{"compound": "interphase-boundary diffusion of Co along coincidence-matched Ru(0001)/N-terminated TiN(111)", "system": "matched at 16:13 surface cells, rotated by 13.9°, TiN strained by 0.3% and 0.3%", "method": "DFT (r2SCAN)", "remark": "this method missed its lab check; an idealized interface", "substitutional Co energy relative to the most stable Co site there [eV]": 0.00, "substitutional cobalt–ruthenium vacancy pair energy relative to the most stable cobalt state there [eV]": 0.80, "relative energy of the Co interstitial or interstitialcy, referenced to the most stable Co state there [eV]": 2.52}